Computed values

When B2NP (No. 115) is calculated with DFT-PBEsol, the volume is 8.5 Å³/atom.
When zinc cadmium tin oxide (ZnCdSn2O6) (No. 155) is calculated with PBEsol+U, the volume is 11.8 Å³/atom.
We ran optB88-vdW on intermetallic Hf3Pb (No. 221) and found that its volume is 22.6 Å³/atom.
We ran DFT-PBEsol on Ag4Cu2AsPSe8 (No. 5) and found that its volume is 23.2 Å³/atom.
We ran PET-MAD-S 1.6 (machine-learned potential) on Rb2AlGaSe3S (P1) and found that its volume is 31.2 Å³/atom.
When Rb2InGaAs2O (No. 8) is calculated with MACE-MPA-0+D3(BJ) (machine-learned potential), the volume is 25.3 Å³/atom.
We ran MACE-MPA-0+D3(BJ) (machine-learned potential) on Nb2Sn3S6Se4 (No. 8) and found that its volume is 22.8 Å³/atom.
When TaNb2Mo8 (C2/m) is calculated with MACE-MPA-0 (machine-learned potential), the volume is 16.3 Å³/atom.
We ran r2SCAN+D3(BJ)-ATM+SOC on V5Ge (Cmmm) and found that its volume is 13.2 Å³/atom.
When intermetallic Fe3Pt2Ni (No. 123) is calculated with PET-OMat-S (machine-learned potential), the volume is 12.8 Å³/atom.
When scandium indium tungsten oxide (ScInW2O8) (No. 164) is calculated with LDA+U, the volume is 16.7 Å³/atom.
When Rb2Na2Cu2SbP (Pm) is calculated with hybrid DFT (HSE06), the volume is 27.1 Å³/atom.
We ran hybrid DFT (HSE06) on Ga2Al3As3Sb2 (Imm2) and found that its volume is 25.4 Å³/atom.
We ran DFT (r2SCAN) on intermetallic LaPd2Ga (No. 166) and found that its volume is 20.7 Å³/atom.
We ran hybrid DFT (HSE06) on intermetallic CaMg5AlGa (No. 15) and found that its volume is 23.7 Å³/atom.
We ran PET-MAD-S 1.6 (machine-learned potential) on Hf2Se3 (R-3) and found that its volume is 23.0 Å³/atom.